First-principles data

| formula | symmetry | method | result |
|---|---|---|---|
| RhPdGe2 | No. 26 | r²SCAN | average partial charge on rhodium by Bader partitioning -0.43 e; average partial charge on palladium by Bader partitioning -0.37 e; average partial charge on germanium by Bader partitioning 0.40 e |
| PtCuSi | No. 216 | r²SCAN | CIELAB lightness L* 91; a* value 2; color parameter b* 18; C* (CIELAB color) 18 |
| Pa2O2Cl5 | No. 65 | r2SCAN+rVV10 | electron DOS effective mass 14 mₑ; CB effective density of states at 300 K 1.3e+21 cm⁻³; energy difference from the first conduction band to the next with the same spin 0.45 eV; effective hole mass 35 mₑ; hole DOS effective mass 16 mₑ; effective density of states for holes at T = 300 K 1.6e+21 cm⁻³ |
| Sr2PdCuP2 | No. 187 | r²SCAN | real part of the relative permittivity at 633 nm 7.1; optical dielectric constant (imaginary part, 633 nm) 6.4 |